DFT results

hexagonal TiB2 (titanium diboride) (P6/mmm), In impurity, chemical potentials bounded by the elemental phases or spontaneous vacancy formation, competing compounds not considered by r²SCAN (remark: this method missed its lab check; may not be converged with the cell's size; this route is in doubt) → Ti-rich equilibrium activation enthalpy of diffusion via V_Ti, with its most stable site as the zero of energy 10.66 eV, activation energy for Ti-vacancy-mediated diffusion at equilibrium under B-rich conditions, referenced to the most stable site 7.29 eV
orthorhombic HfO2 (hafnium oxide) (Pca2_1), Ti_Hf, charge -2, spin 1, about C1 symmetry, nucleus: Ti with 7 O at 2.15 to 2.40 Å, part of the defect and with the most spin by HSE06 (remark: transition-metal guests' couplings missed their lab check; much of the isotropic part may be the PAW potential's error; the electron may be partly the host's own; the orbital term is left out, and may be large) → principal titanium-47 hyperfine parameter closest to zero 38.3 MHz, ⁴⁷Ti hyperfine matrix eigenvalue with the second-largest absolute value 42.4 MHz, largest-magnitude principal value of the ⁴⁷Ti hyperfine tensor 45.3 MHz, core correction A_1c to the isotropic ⁴⁷Ti HFCC 51.2 MHz
α-cristobalite SiO2(101) at a hydroxyl coverage of 4.9 nm⁻² (one OH per silanol Si), reaction O-BCl(OH)* + H2O → O-B(OH)2* + HCl (co-reactant's ligand exchange; following O-H* + BCl3 → O-BCl2* + HCl and then O-BCl2* + H2O → O-BCl(OH)* + HCl; the grafted B is bonded to one O of the surface), in-plane supercell area of 1.63 nm² by rev-vdW-DF2//r2SCAN+rVV10 (remark: not checked against measurements) → energy of adsorption of the unreacted species (exothermic taken as negative) -0.69 eV, energy of the separated products relative to the separated reactants -0.39 eV, net energy change for adsorption plus surface reaction, starting from separated reactants and excluding product desorption -0.84 eV, energy of desorption of the volatile reaction product 0.45 eV
CH3CH(CH3)OH* → CH3CH(CH3)O* + H* on Ru(0001) with 3.1 nm⁻² of preadsorbed N,N'-dimethylacetamidinate, 1.59 nm² cell, Me-amd: N,N'-dimethylacetamidinate by harmonic transition-state theory on RPBE//rev-vdW-DF2 (remark: may be too fast, as any rise to the separated fragments isn't counted; the reactant is unbound in this method, so this means little) → log10 of the forward rate constant in s⁻¹ at 200 °C -9.3, log10 of the forward rate constant in s⁻¹ at 300 °C -5.7, log10 of the forward rate constant in s⁻¹ at 400 °C -3.2
the reaction Rh(CH2CHCH2)3* + O* → Rh(CH2CHCH2)2* + CH2CHCH2O* on Rh(111) precovered with 5.7 CO per nm², 1.57 nm² cell by harmonic transition-state theory on optB88-vdW//rev-vdW-DF2 (remark: the same calculation in rev-vdW-DF2 missed its lab check on clean surfaces' barriers; an adsorbed state may be short-lived; the barrier may be too low, as DFT didn't follow the whole path; DFT didn't follow the whole path) → log10 of the forward rate constant in site⁻¹ s⁻¹ at 200 °C and unit coverages -2.5, log10 of the forward rate constant in site⁻¹ s⁻¹ at 300 °C and unit coverages 0.3, log10 of the forward rate constant in site⁻¹ s⁻¹ at 400 °C and unit coverages 2.2
alpha-alumina (R-3c), Zn_Al-C_Al complex, charge +3, spin 3/2, about C3 symmetry, nucleus: Zn with 3 O at 1.88 Å, part of the defect, 5.19 Å from the atom with the most spin by PBEsol on HSE06 geometries (remark: a state with opposed spins is lower; the ground state is unsure; the isotropic part lacks core polarization) → isotropic part of the zinc-67 hyperfine coupling 0.15 MHz, axial component (A∥ − A_iso)/2 of the ⁶⁷Zn hyperfine tensor 0.02 MHz
beta-silicon nitride, P_Si-P_Si complex, N↑ − N↓ equivalent to 1 μB at q = +1 and 0 μB at q = 0, higher-lying local minimum at q = +1 by r²SCAN (remark: it has rearranged away from the named sites; one charge is never the lowest (negative U); from an extrapolated curve; such barriers missed their lab check, and real ones can be far lower) → classical electron capture barrier at charge +1 from the configuration coordinate diagram 0.93 eV
a free-standing (-111) film of 6 cation layers cut from monoclinic (P21/c) HfO2, bare, doped with 1 Nb for Hf and 1 N for O per 44 Å² cell, dopants in the outermost cation layer by r2SCAN+rVV10 (remark: not checked against measurements) → dopant-induced mean bond-vector change of cation layer 1 (layers counted from the face near the dopants) 0.08 Å, dopant-induced mean bond-vector change of cation layer 2 (layers counted from the face near the dopants) 0.04 Å, dopant-induced mean bond-vector change of cation layer 3 (layers counted from the face near the dopants) 0.01 Å, dopant-induced mean bond-vector change of cation layer 4 (layers counted from the face near the dopants) 0.01 Å, dopant-induced mean bond-vector change of cation layer 5 (layers counted from the face near the dopants) 0.00 Å, dopant-induced mean bond-vector change of cation layer 6 (layers counted from the face near the dopants) 0.00 Å